Within r2SCAN+rVV10, an N atom (in C9H24HfN3; bonded to 2 C and Hf; one of 2 alike) of reacted Hf(NEtMe)4 (split into C9H24HfN3 (on Mo and O) and C3H8N (on Mo)) on 0.5 ML O(3-fold hollow)/Mo(110)-(2×1) (adsorption density 0.55 nm⁻²) (remark: other products may be lower) is found to have a nitrogen–carbon bond length of 1.46 angstrom, a nitrogen–hafnium bond length of 2.04 angstrom and a height along the surface normal, measured from the adsorbate-free slab's topmost heavy atom of 3.1 angstrom.
Within r2SCAN+rVV10, an N atom (bonded to 3 C, and to Si of the surface) of intact adsorbed NMe3 on clean (010)-oriented NiSi surface (Pnma convention, b shorter than a and c) (adsorption density 0.89 nm⁻²) (remark: the thin slab distorts; the surface is metastable, as it has a lower form) is found to have a nitrogen–carbon bond length of 1.48 angstrom, a bond length between adsorbate N and surface Si of 2.05 angstrom and a height along the surface normal, measured from the adsorbate-free slab's topmost heavy atom of 2.0 angstrom.
An N atom (in C6H16HfN2; bonded to 2 C and Hf) of the adsorbed product of the step O-H* + O-Hf(NEtMe)3* → (O)2Hf(NEtMe)2* + HNEtMe (earlier: Hf(NEtMe)4 binds at O-H and loses NEtMe as HNEtMe) on amorphous InGaZnO4 with 6.9 OH per nm² (coverage 0.86 per nm²) was studied in r2SCAN+rVV10 (remark: one small patch, and a learned potential made the glass; the surface is metastable, as it has a lower form; the product may have lower forms), where its nitrogen–carbon bond length equals 1.45 angstrom, its nitrogen–hafnium bond length equals 2.03 angstrom and its height along the surface normal, measured from the adsorbate-free slab's topmost heavy atom equals 2.5 angstrom.
Within r2SCAN+rVV10, an N atom (in C4H12N2Sb; bonded to 2 C and Sb; one of 2 alike) of the adsorbed product of the step N-H* + Sb(NMe2)3 → N-Sb(NMe2)2* + HNMe2 on β-Si3N4(0001) surface with 6.0 NH2 and 6.0 NH groups per nm² (adsorption density 0.67 nm⁻²) (remark: the product may have lower forms) is found to have a nitrogen–carbon bond length of 1.45 angstrom, a nitrogen–antimony bond length of 2.06 angstrom and a height along the surface normal, measured from the adsorbate-free slab's topmost heavy atom of 2.7 angstrom.
An N atom (bonded to 2 C and Hf, and to Pd of the surface; one of 3 alike) of intact adsorbed HfCp(NMe2)3 on pristine Pd(111) (adsorption density 0.95 nm⁻²) was studied in r2SCAN+rVV10, where its nitrogen–carbon bond length equals 1.47 angstrom, its nitrogen–hafnium bond length equals 2.17 angstrom, its bond length between adsorbate N and surface Pd equals 2.16 angstrom and its height along the surface normal, measured from the adsorbate-free slab's topmost heavy atom equals 2.4 angstrom.
An N atom (in C4H12NSi; bonded to 2 C and Si) of the adsorbed product of the step Si-H* + SiH2(NEt2)2 → Si-SiH2(NEt2)* + HNEt2 on H-terminated Si0.5Ge0.5(100)-(2×1) (one H per dimer atom) (adsorption density 0.82 nm⁻²) was studied in r2SCAN+rVV10 (remark: one random arrangement of the alloy; the product may have lower forms), where its nitrogen–carbon bond length equals 1.46 angstrom, its nitrogen–silicon bond length equals 1.71 angstrom and its height along the surface normal, measured from the adsorbate-free slab's topmost heavy atom equals 3.1 angstrom.
Within r2SCAN+rVV10, an N atom (bonded to 2 C and As, and to Cu of the surface) of intact adsorbed As(NMe2)3 on bare Cu(111) (coverage 1.14 per nm²) is found to have a nitrogen–carbon bond length of 1.47 angstrom, a nitrogen–arsenic bond length of 1.97 angstrom, a bond length between adsorbate N and surface Cu of 2.19 angstrom and a height along the surface normal, measured from the adsorbate-free slab's topmost heavy atom of 2.4 angstrom.
An N atom (in a molecule with no bond to the surface; bonded to 2 C and Si; accepting an H bond from O) of intact adsorbed SiMe3(NEt2) on amorphous Al2O3 with 7.2 OH per nm² (coverage 0.90 per nm²) was studied in r2SCAN+rVV10 (remark: one small patch, and a learned potential made the glass; the surface is metastable, as it has a lower form), where its nitrogen–carbon bond length equals 1.48 angstrom, its nitrogen–silicon bond length equals 1.78 angstrom, its H-to-acceptor distance in the hydrogen bond received from oxygen equals 1.67 angstrom and its height along the surface normal, measured from the adsorbate-free slab's topmost heavy atom equals 1.2 angstrom.
An N atom (in C6H18N3Sn; bonded to 2 C and Sn, and to Ti of the surface; one of 3 alike) of the adsorbed product of the step Sn(NMe2)4 → Sn(NMe2)3* + NMe2* on clean TiN(100) (adsorption density 0.86 nm⁻²) was studied in r2SCAN+rVV10 (remark: the product may have lower forms), where its nitrogen–carbon bond length equals 1.47 angstrom, its nitrogen–tin bond length equals 2.29 angstrom, its bond length between adsorbate N and surface Ti equals 2.27 angstrom and its height along the surface normal, measured from the adsorbate-free slab's topmost heavy atom equals 2.3 angstrom.
An N atom (bonded to 2 C and Hf; one of 2 alike) of intact adsorbed HfCp(NMe2)3 on fluorinated monoclinic HfO2(-111) surface (18.3 F/nm²) (adsorption density 0.76 nm⁻²) was studied in r2SCAN+rVV10 (remark: the surface is metastable, as it has a lower form; a bond of the surface opens), where its nitrogen–carbon bond length equals 1.45 angstrom, its nitrogen–hafnium bond length equals 2.02 angstrom and its height along the surface normal, measured from the adsorbate-free slab's topmost heavy atom equals 2.7 angstrom.